DFT results

Calculations on an isolated pair of neutral H and Hg atoms (lowest electronic state found, spin-unrestricted) with scalar-relativistic r2SCAN yield a S² expectation value at an internuclear distance of 0.7 Å of 0.75, a S² expectation value at an internuclear distance of 0.8 Å of 0.75, a S² expectation value at an internuclear distance of 0.9 Å of 0.75, a S² expectation value at an internuclear distance of 1 Å of 0.75, a S² expectation value at an internuclear distance of 1.1 Å of 0.75 and a S² expectation value at an internuclear distance of 1.2 Å of 0.75.
With scalar-relativistic r2SCAN, we obtain for a neutral Cs atom interacting with a neutral Hf atom in vacuum (most stable electronic state found within the spin-unrestricted approach) a S² expectation value at an internuclear distance of 2.6 Å of 3.84, a S² expectation value at an internuclear distance of 2.8 Å of 3.85 and a S² expectation value at an internuclear distance of 3 Å of 3.86.
With scalar-relativistic r2SCAN, we obtain for a neutral Zr atom interacting with a neutral Tl atom in vacuum (most stable electronic state found within the spin-unrestricted approach) a S² expectation value at an internuclear distance of 1.4 Å of 8.76, a S² expectation value at an internuclear distance of 1.5 Å of 8.76, a S² expectation value at an internuclear distance of 1.6 Å of 3.77, a S² expectation value at an internuclear distance of 1.8 Å of 3.78, a S² expectation value at an internuclear distance of 2 Å of 3.81 and a S² expectation value at an internuclear distance of 2.2 Å of 8.76.
Calculations on a neutral Fe atom interacting with a neutral Te atom in vacuum (most stable electronic state found within the spin-unrestricted approach) with scalar-relativistic r2SCAN yield a S² expectation value at an internuclear distance of 0.7 Å of 2.01, a S² expectation value at an internuclear distance of 0.8 Å of 0.00, a S² expectation value at an internuclear distance of 0.9 Å of 0.00, a S² expectation value at an internuclear distance of 1 Å of 2.01, a S² expectation value at an internuclear distance of 1.1 Å of 2.04 and a S² expectation value at an internuclear distance of 1.2 Å of 2.04.
With scalar-relativistic r2SCAN, we obtain for a neutral C atom interacting with a neutral Pd atom in vacuum (most stable electronic state found within the spin-unrestricted approach) a S² expectation value at an internuclear distance of 1 Å of 0.00, a S² expectation value at an internuclear distance of 1.1 Å of 0.00, a S² expectation value at an internuclear distance of 1.2 Å of 0.00, a S² expectation value at an internuclear distance of 1.3 Å of 0.00, a S² expectation value at an internuclear distance of 1.4 Å of 0.00 and a S² expectation value at an internuclear distance of 1.5 Å of 0.00.
Calculations on a neutral Li atom interacting with a neutral Nb atom in vacuum (most stable electronic state found within the spin-unrestricted approach) with scalar-relativistic r2SCAN yield a S² expectation value at an internuclear distance of 0.1 Å of 6.00, a S² expectation value at an internuclear distance of 0.125 Å of 6.00, a S² expectation value at an internuclear distance of 0.15 Å of 6.00, a S² expectation value at an internuclear distance of 0.2 Å of 6.00, a S² expectation value at an internuclear distance of 0.25 Å of 6.00 and a S² expectation value at an internuclear distance of 0.3 Å of 2.00.
With scalar-relativistic r2SCAN, we obtain for an isolated pair of neutral O and Nb atoms (lowest electronic state found, spin-unrestricted) a S² expectation value at an internuclear distance of 0.45 Å of 0.75, a S² expectation value at an internuclear distance of 0.5 Å of 0.75, a S² expectation value at an internuclear distance of 0.6 Å of 0.77, a S² expectation value at an internuclear distance of 0.7 Å of 0.76, a S² expectation value at an internuclear distance of 0.8 Å of 3.75 and a S² expectation value at an internuclear distance of 0.9 Å of 3.75.
Calculations on a neutral Ta atom interacting with a neutral Os atom in vacuum (most stable electronic state found within the spin-unrestricted approach) with scalar-relativistic r2SCAN yield a S² expectation value at an internuclear distance of 0.45 Å of 0.75, a S² expectation value at an internuclear distance of 0.5 Å of 0.75, a S² expectation value at an internuclear distance of 0.6 Å of 1.76, a S² expectation value at an internuclear distance of 0.7 Å of 3.75, a S² expectation value at an internuclear distance of 0.8 Å of 3.75 and a S² expectation value at an internuclear distance of 0.9 Å of 3.75.